We ran r2SCAN+U on MnFeO₃ (Ibca, No. 73) (remark: the magnetic order is undecided) and found that its net magnetic moment is 0.00 μB/atom.